First-principles data

AM05 gives a neutral Va(Au) center (site 3 of 3) in Cs₄Au₃Ag (space group Pmm2, #25) (pure-element reservoirs, 32-atom supercell) (remark: doubtful: it includes the strain energy of another functional's geometry) a formation energy of 0.43 eV.
HSE06 gives the (1 1 0) face of YMoN₃ (space group P2₁/m, #11) (slab thickness = 6.0 Å) a surface energy of 0.87 J/m².